DFT results

Calculations on interstitial oxygen in Ba₂AlNbO₆ (barium aluminum niobate) in Fm-3m with hybrid DFT (HSE06) yield a charge-state transition level (2+/+) referenced to the VBM of 0.49 eV, a charge-state transition level (2+/+) under the CBM of 3.99 eV, a charge-state transition level (+/0) referenced to the VBM of 0.80 eV, a charge-state transition level (+/0) under the CBM of 3.69 eV, a charge-state transition level (0/2-) referenced to the VBM of 3.55 eV and a charge-state transition level (0/2-) under the CBM of 0.93 eV.
Calculations on the complex formed by hafnium substituting for germanium and yttrium substituting for germanium in hexagonal germania with DFT (r2SCAN) (remark: Hf_Ge–Y_Ge(0) is lower with its parts further apart; Hf_Ge–Y_Ge(-1) is lower with its parts further apart) yield a charge-state transition level (0/-) referenced to the VBM of 1.36 eV.